First-principles data

* bare alpha-Al2O3 (0001), surface Al atom (bonded to 3 O, and to S of the adsorbate; 0.4 Å above the adsorbate-free surface's top heavy atom) beside adsorbed atomic S, areal coverage of 0.73 per square nanometer: r²SCAN on r²SCAN+rVV10 geometries Bader effective charge of aluminum in the ground state 2.43 e, Bader charge of Al with the core hole (hole charge included) 2.74 e
* amorphous HfO2 with 6.7 OH per nm², Al atom (in AlCl2; bonded to 2 Cl, and to 2 O of the surface) of the adsorbed product of the step O-H* + AlCl3 → O-AlCl2* + HCl, coverage 0.84 per nm²: r²SCAN on r²SCAN+rVV10 geometries (remark: one small patch, and a learned potential made the glass; the product may have lower forms) Bader effective charge of aluminum in the ground state 2.44 e, Bader charge of Al with the core hole (hole charge included) 2.76 e, adsorbate Bader electron gain in the core-hole state (overstates charge transfer) 0.29
* wurtzite AlN, complex formed by a Zn substitutional on Al and a missing N atom, q = +2: r²SCAN mean QTAIM charge q(Al) of 2 atoms 3.8 Å from the centre of the defect 2.41 e, Bader partial charge q on one nitrogen atom lying 3.8 Å from the defect center -2.41 e, mean QTAIM charge q(N) of 2 atoms 4.1 Å from the centre of the defect -2.41 e, Bader partial charge q on one nitrogen atom lying 5.3 Å from the defect center -2.45 e
* bare Al(111), surface Al atom (bonded to 6 Al, and to Cl of the adsorbate; 0.3 Å above the adsorbate-free surface's top heavy atom) beside the adsorbed product of the step AlCl3 → AlCl2* + Cl*, coverage 0.91 per nm²: r²SCAN on r²SCAN+rVV10 geometries (remark: the product may have lower forms) Bader effective charge of aluminum in the ground state 0.83 e, Bader charge of Al with the core hole (hole charge included) -0.43 e
* O-enriched TiN(001)/monoclinic ZrO2(010)/TiN(001) heterostructure (O excess of 5.5 nm⁻²), added Al atom (bonded to 2 O at 1.71 to 1.84 Å and 2 N at 1.90 to 1.91 Å; 1.0 Å outside the electrode's outer plane) at Al on Ti's site (1.0 Å outside the electrode's outer plane) in a stack: r²SCAN (remark: one small model of the interface; atoms move off their sites) Bader atomic charge QB(Al) in the electronic ground state 2.53 e
* β-Si3N4 (0001) surface without adsorbates, Al atom (bonded to O and 2 C, and to N of the surface) of intact adsorbed AlMe2(OiPr), areal coverage of 0.67 per square nanometer: r²SCAN on r²SCAN+rVV10 geometries (remark: the surface is metastable, as it has a lower form; at best metastable, as a reacted form is lower) Bader effective charge of aluminum in the ground state 2.35 e, Bader charge of Al with the core hole (hole charge included) 2.52 e, adsorbate Bader electron gain in the core-hole state (overstates charge transfer) 0.31
* hydroxylated hexagonal La2O3(0001), with 10.0 OH per nm², Al atom (in AlClHO; bonded to O and Cl, and to 2 O of the surface) of the adsorbed product of the step O-AlMeCl* + H2O → O-AlCl(OH)* + CH4 (earlier: AlMe2Cl monomer binds at O-H and loses Me as CH4), coverage 0.83 per nm²: r²SCAN on r²SCAN+rVV10 geometries (remark: one of several forms of this termination; the surface is metastable, as it has a lower form; the product may have lower forms; a little less sure, as it converged slowly) Bader charge of Al with the core hole (hole charge included) 2.84 e, adsorbate Bader electron gain in the core-hole state (overstates charge transfer) 0.32
* zinc-blende AlAs in F-43m, vacancy of As next to interstitial H, charge -2, atom: Al with 3 As at 2.49 to 2.61 Å and 1 Al at 2.67 Å, bonded to the defect's own Al: r²SCAN ground-state partial charge on aluminum from Bader analysis 1.04 e, shift in the QTAIM atomic charge of Al from its value in the defect-free crystal -0.95 e
* amorphous Al2O3 between Mo(110) electrodes with 6.2 more O per nm², added Al atom (bonded to 3 O at 1.84 to 1.90 Å and 1 Mo at 2.75 Å; 1.0 Å outside the electrode's outer plane) at Al on Mo's site (1.0 Å outside the electrode's outer plane) in a stack: r²SCAN (remark: one small model of the interface; the stack has a lower, rebuilt form) Bader atomic charge QB(Al) in the electronic ground state 1.93 e
* Ni3Si in Pm-3m, one extra Al atom, Ni-site kick-out, with the displaced Ni kept in the cell: r²SCAN Al Bader charge 2.23 e, Al site moment, m(Al) 0 μB, relaxation volume 21.9 Å³, closest Al-Ni contact 2.30 angstrom, closest Al-Si contact 2.60 angstrom
* TiSi in Pnma, Al interstitial migration, cell edges ordered b < c < a: r²SCAN QTAIM charge of Al in the ground-state configuration 1.04 e, magnetic moment of Al in the lowest-energy state 0 μB, relaxation volume in the lowest-energy state 21.2 Å³, shortest Al-Si distance in the lowest-energy state 2.35 angstrom, shortest Al-Ti distance in the lowest-energy state 2.62 angstrom
* rhombohedral LaAlO3 in R-3c, complex formed by a Ca substitutional on La and a N substitutional on O, charge +2, atom: Al with 5 O at 1.73 to 2.10 Å and 1 N at 1.84 Å, 1.8 Å from the defect: r²SCAN ground-state partial charge on aluminum from Bader analysis 2.47 e, shift in the QTAIM atomic charge of Al from its value in the defect-free crystal -0.05 e